DFT results

crystal  symmetry  theory  result
B2 cesium iodide  -  r2SCAN+rVV10  splitting of the top two valence bands 0.00 eV
Mg3PtCu2  P-3m1, no. 164  r²SCAN  resistivity × MFP, worst axis 10.6 ×10⁻¹⁶ Ω m²
Ag2ZnSiTe4  I-42m, no. 121  r2SCAN+rVV10  stiffness matrix element C11 61.6 GPa; stiffness matrix element C12 42.9 GPa; stiffness matrix element C13 43.5 GPa; stiffness matrix element C33 69.0 GPa; stiffness matrix element C44 20.3 GPa; stiffness matrix element C66 23.5 GPa
Nb2P5  Pnma, no. 62  r²SCAN  number of 4d electrons per niobium atom in filled states 4.3; normalized first moment of the occupied Nb 4d projected density of states about EF -3.55 eV; number of 3p electrons per phosphorus atom in filled states 3.4; normalized first moment of the occupied P 3p projected density of states about EF -4.56 eV